InCu$_{4}$Sr [F-43m]; r²SCAN; dimensionless electron–phonon coupling λ$_{el}$-ph 0.350; mean free path l$_{e}$ of conduction electrons at 300 K 7.895 nm
CdAs$_{2}$PbO$_{6}$ [R3]; LAK (remark: doubtful: it includes the strain energy of another functional's geometry); E$_{f}$ -1.3 eV/atom